{"compound": "InSbTe₃", "space_group": "C2/m", "system": "two-dimensional crystal, 2-layer stack", "method": "LDA", "remark": "doubtful", "average DOS within approximately ±0.2 eV of the Fermi level [states/eV per atom]": 0.150}
{"compound": "Fe₂Mn", "space_group": "Fmmm", "system": "(001) slab, thickness t = 5.9 Å", "method": "PBE", "average DOS within approximately ±0.2 eV of the Fermi level [states/eV per atom]": 1.318, "spin polarization ratio near the Fermi energy [%]": 15.62, "max. atomic spin moment m_s [μB]": 2.275}
{"compound": "Ta₂HfSi₆", "system": "(001)-oriented film, film thickness ca. 13 Å, {0001} surface in the underlying hexagonal setting, Pt substitution at the outermost Si positions", "method": "PBE", "average DOS within approximately ±0.2 eV of the Fermi level [states/eV per atom]": 0.573}
{"compound": "AuCuSn2", "space_group": "P-3m1", "system": "(10-10) surface, 7.3 Å film", "method": "PBEsol", "remark": "doubtful", "average DOS within approximately ±0.2 eV of the Fermi level [states/eV per atom]": 0.549}
{"compound": "MoVN₂", "space_group": "P6₃/mmc", "system": "(112̄0) slab, thickness t = 4.2 Å", "method": "LDA", "average DOS within approximately ±0.2 eV of the Fermi level [states/eV per atom]": 0.759}
{"compound": "TaSi₃C₄", "space_group": "P3m1", "method": "RPBE", "average DOS within approximately ±0.2 eV of the Fermi level [states/eV per atom]": 0.294}
{"compound": "InTe", "system": "(001)-oriented film, ca. 9 Å thick, outermost indium exchanged for gallium", "method": "PBE", "average DOS within approximately ±0.2 eV of the Fermi level [states/eV per atom]": 0.532}
{"compound": "CuNiCo", "space_group": "P3m1", "system": "(112̄0) slab, thickness t = 4.9 Å", "method": "PBEsol", "average DOS within approximately ±0.2 eV of the Fermi level [states/eV per atom]": 1.171, "spin polarization ratio near the Fermi energy [%]": -69.13, "max. atomic spin moment m_s [μB]": 1.847}
{"compound": "SrLaCuO4", "space_group": "I4mm", "system": "(100) surface, 9.5 Å film", "method": "r²SCAN", "average DOS within approximately ±0.2 eV of the Fermi level [states/eV per atom]": 0.272}
{"compound": "VTa₂", "space_group": "Fmmm", "system": "(001) slab, thickness t = 19.9 Å", "method": "PBEsol", "average DOS within approximately ±0.2 eV of the Fermi level [states/eV per atom]": 1.372}
{"compound": "TiSi", "system": "(100)-oriented film, ca. 10 Å thick, outermost silicon exchanged for carbon", "method": "vdW-DF2", "average DOS within approximately ±0.2 eV of the Fermi level [states/eV per atom]": 0.513}
{"compound": "Pt₂GeSi", "space_group": "Pmma", "method": "PBEsol", "average DOS within approximately ±0.2 eV of the Fermi level [states/eV per atom]": 0.165}
{"compound": "W₂Si₃Ge", "space_group": "Amm2", "system": "(010) slab, thickness t = 6.9 Å", "method": "LDA", "remark": "doubtful", "average DOS within approximately ±0.2 eV of the Fermi level [states/eV per atom]": 0.638}
{"compound": "AgCo", "space_group": "P6₃/mmc", "system": "(101̄0) slab, thickness t = 9.2 Å", "method": "PBEsol", "average DOS within approximately ±0.2 eV of the Fermi level [states/eV per atom]": 1.047, "spin polarization ratio near the Fermi energy [%]": -67.01, "max. atomic spin moment m_s [μB]": 1.700}
{"compound": "CoTi", "space_group": "Pm3̄m", "method": "LDA", "average DOS within approximately ±0.2 eV of the Fermi level [states/eV per atom]": 1.382, "average Fermi velocity [10⁵ m/s]": 3.148, "max. atomic spin moment m_s [μB]": 0.000}
{"compound": "ReMgN₂", "space_group": "P6₃/mmc", "system": "(112̄0) slab, thickness t = 5.8 Å", "method": "PBEsol", "average DOS within approximately ±0.2 eV of the Fermi level [states/eV per atom]": 0.512}
{"compound": "AlYSi", "space_group": "Cmcm", "system": "(110) slab, thickness t = 7.5 Å", "method": "LDA", "average DOS within approximately ±0.2 eV of the Fermi level [states/eV per atom]": 0.569}
{"compound": "NiPdGe₂", "space_group": "Pmn2₁", "system": "(100) slab, thickness t = 3.5 Å", "method": "PBE", "average DOS within approximately ±0.2 eV of the Fermi level [states/eV per atom]": 0.594}
{"compound": "PbGeSi₆C₆Sn₂", "space_group": "Pm", "system": "two-dimensional crystal, 2-layer stack", "method": "r²SCAN+SOC", "average DOS within approximately ±0.2 eV of the Fermi level [states/eV per atom]": 0.155}
{"compound": "PbSc₂", "space_group": "P6₃/mmc", "system": "(101̄0) slab, thickness t = 4.4 Å", "method": "LDA", "average DOS within approximately ±0.2 eV of the Fermi level [states/eV per atom]": 1.566}
{"compound": "SnSb", "space_group": "I4̄m2", "system": "(100) slab, thickness t = 14.9 Å", "method": "PBEsol", "average DOS within approximately ±0.2 eV of the Fermi level [states/eV per atom]": 0.500}
{"compound": "Ni₂GeSi", "space_group": "Pmm2", "system": "(110) slab, thickness t = 4.6 Å", "method": "LDA", "average DOS within approximately ±0.2 eV of the Fermi level [states/eV per atom]": 0.389}
{"compound": "InAu₂Sb", "space_group": "P2₁/m", "method": "r²SCAN+SOC", "remark": "doubtful", "average DOS within approximately ±0.2 eV of the Fermi level [states/eV per atom]": 0.375}
{"compound": "Nb₂TaCN₂", "space_group": "Imm2", "system": "(010) slab, thickness t = 6.6 Å", "method": "PBEsol", "average DOS within approximately ±0.2 eV of the Fermi level [states/eV per atom]": 0.571}